1. β-Zr (space group #229): DFT (PBE) density of states within about 0.2 eV of the Fermi energy 1.844 states/eV per atom, Fermi velocity averaged over the Fermi surface 4.062 10⁵ m/s, energy relative to hcp 83.95 meV/atom
2. rock-salt ZrC: DFT (PBEsol) density of states within about 0.2 eV of the Fermi energy 0.153 states/eV per atom, Fermi velocity averaged over the Fermi surface 5.633 10⁵ m/s, free-carrier plasma energy averaged over all directions 3.193 eV, ⟨ρλ⟩ (orientational average) 31.21 10⁻¹⁶ Ω m²
3. Hg (space group #191): DFT (PBE) density of states within about 0.2 eV of the Fermi energy 0.145 states/eV per atom
4. Pb (space group #225), at 1 GPa: AM05 density of states within about 0.2 eV of the Fermi energy 0.483 states/eV per atom, Fermi velocity averaged over the Fermi surface 14.64 10⁵ m/s
5. L12 Ni₃Ge (space group #221), at 12 GPa: r2SCAN meta-GGA (remark: doubtful) density of states within about 0.2 eV of the Fermi energy 0.460 states/eV per atom
6. TiMo₂ (space group #139): DFT (PBE) density of states within about 0.2 eV of the Fermi energy 0.807 states/eV per atom, Fermi velocity averaged over the Fermi surface 4.711 10⁵ m/s, G_H 86.64 GPa, VRH Young's modulus 226.3 GPa, C11 381.0 GPa, C12 98.98 GPa
7. antiperovskite Ti3InC (space group Pm-3m): DFT-LDA density of states within about 0.2 eV of the Fermi energy 0.672 states/eV per atom
8. PdB (space group #62), using the CoB cell parameters: WC density of states within about 0.2 eV of the Fermi energy 0.218 states/eV per atom
9. alpha-Sn (space group #227), +3% (001) biaxial strain: rSCAN density of states within about 0.2 eV of the Fermi energy 0.049 states/eV per atom
10. D022 VAl₃, +3% (001) biaxial strain: DFT (PBE) (remark: doubtful) density of states within about 0.2 eV of the Fermi energy 0.228 states/eV per atom
11. L12 TaCo₃, uniaxially strained by -1% along [001]: DFT (PBEsol) density of states within about 0.2 eV of the Fermi energy 0.967 states/eV per atom, Fermi velocity averaged over the Fermi surface 2.562 10⁵ m/s, free-carrier plasma energy averaged over all directions 4.415 eV, intraband plasma frequency ω_p (E ∥ ab) 4.426 eV, intraband plasma energy for polarisation parallel to the c axis 4.396 eV, ⟨ρλ⟩ (orientational average) 9.416 10⁻¹⁶ Ω m²
12. CsCl-type CaHg (space group Pm-3m): DFT (PBEsol) density of states within about 0.2 eV of the Fermi energy 0.588 states/eV per atom, Fermi velocity averaged over the Fermi surface 7.589 10⁵ m/s, G_H 23.79 GPa, VRH Young's modulus 60.19 GPa, C11 63.83 GPa, C12 32.10 GPa
13. rock-salt TiC, at 9 GPa: DFT (PBEsol) density of states within about 0.2 eV of the Fermi energy 0.147 states/eV per atom, free-carrier plasma energy averaged over all directions 3.612 eV, ⟨ρλ⟩ (orientational average) 23.55 10⁻¹⁶ Ω m²
14. HfZr₂CN₂ (space group #164), using the HfNb₂CN₂ cell parameters: DFT (PBE) density of states within about 0.2 eV of the Fermi energy 0.264 states/eV per atom
15. ReC2 (space group P63/mmc): DFT (PBE) density of states within about 0.2 eV of the Fermi energy 0.405 states/eV per atom
16. ordered Sn₀.₅Ge₀.₅ (space group #51): r²SCAN+SOC (remark: doubtful) density of states within about 0.2 eV of the Fermi energy 0.061 states/eV per atom
17. AgCd (space group #221), uniaxially strained by -1.2% along [111]: DFT-LDA density of states within about 0.2 eV of the Fermi energy 0.249 states/eV per atom, Fermi velocity averaged over the Fermi surface 15.58 10⁵ m/s, free-carrier plasma energy averaged over all directions 9.466 eV, intraband plasma frequency ω_p (E ∥ ab) 9.443 eV, intraband plasma energy for polarisation parallel to the c axis 9.513 eV, ⟨ρλ⟩ (orientational average) 8.765 10⁻¹⁶ Ω m²
18. RhTa₃ (space group #221): DFT (PBEsol) density of states within about 0.2 eV of the Fermi energy 1.117 states/eV per atom, Fermi velocity averaged over the Fermi surface 3.827 10⁵ m/s
19. WSi (space group #221): r2SCAN meta-GGA density of states within about 0.2 eV of the Fermi energy 1.048 states/eV per atom, Fermi velocity averaged over the Fermi surface 4.649 10⁵ m/s
20. AuCu3-type ScIn3 (space group Pm-3m): DFT (PBEsol) density of states within about 0.2 eV of the Fermi energy 0.491 states/eV per atom, free-carrier plasma energy averaged over all directions 6.165 eV, ⟨ρλ⟩ (orientational average) 10.50 10⁻¹⁶ Ω m²
21. W₂Nb (space group #164): DFT (PBE) density of states within about 0.2 eV of the Fermi energy 0.442 states/eV per atom, Fermi velocity averaged over the Fermi surface 8.041 10⁵ m/s
22. Y₂C (space group #166): DFT (PBE) density of states within about 0.2 eV of the Fermi energy 0.919 states/eV per atom, Fermi velocity averaged over the Fermi surface 2.271 10⁵ m/s
23. fluorite-type CoSi₂, uniaxially strained by +0.75% along [001]: PBE+rVV10L density of states within about 0.2 eV of the Fermi energy 0.349 states/eV per atom, Fermi velocity averaged over the Fermi surface 7.378 10⁵ m/s, E_strain 0.256 meV/atom, axial stress under uniaxial loading (tensile positive) 0.912 GPa
24. C15 YIr₂: WC density of states within about 0.2 eV of the Fermi energy 0.603 states/eV per atom
25. kotulskite (PdTe) (space group #194), -3.6% [0001] uniaxial strain, lateral dimensions fixed: PBE+SOC density of states within about 0.2 eV of the Fermi energy 0.495 states/eV per atom, Fermi velocity averaged over the Fermi surface 5.772 10⁵ m/s
26. CuAu₃ (space group #221): DFT-LDA (remark: doubtful) density of states within about 0.2 eV of the Fermi energy 0.311 states/eV per atom
27. LaPd2Ga2 (space group I4/mmm): r²SCAN+SOC density of states within about 0.2 eV of the Fermi energy 0.750 states/eV per atom
28. ZnPt (space group #187), using the LiPt cell parameters: r2SCAN meta-GGA density of states within about 0.2 eV of the Fermi energy 0.481 states/eV per atom, Fermi velocity averaged over the Fermi surface 7.452 10⁵ m/s, free-carrier plasma energy averaged over all directions 8.278 eV, intraband plasma frequency ω_p (E ∥ ab) 7.582 eV, intraband plasma energy for polarisation parallel to the c axis 9.519 eV, ⟨ρλ⟩ (orientational average) 6.880 10⁻¹⁶ Ω m²
29. CsCl-type YTl (space group Pm-3m): r2SCAN meta-GGA density of states within about 0.2 eV of the Fermi energy 0.649 states/eV per atom, Fermi velocity averaged over the Fermi surface 4.317 10⁵ m/s
30. hcp Sc (space group #194), at 6 GPa: DFT (PBE) density of states within about 0.2 eV of the Fermi energy 1.742 states/eV per atom, Fermi velocity averaged over the Fermi surface 2.727 10⁵ m/s
31. Cu3Al (space group Pm-3n), on the lattice of Mo3Al: AM05 (remark: doubtful) density of states within about 0.2 eV of the Fermi energy 0.294 states/eV per atom
32. TaWMoC₂ (space group #160): DFT (PBEsol) density of states within about 0.2 eV of the Fermi energy 0.510 states/eV per atom, free-carrier plasma energy averaged over all directions 4.223 eV, intraband plasma frequency ω_p (E ∥ ab) 4.377 eV, intraband plasma energy for polarisation parallel to the c axis 3.898 eV, ⟨ρλ⟩ (orientational average) 11.78 10⁻¹⁶ Ω m², product of resistivity and electron mean free path in the ab plane 11.00 10⁻¹⁶ Ω m²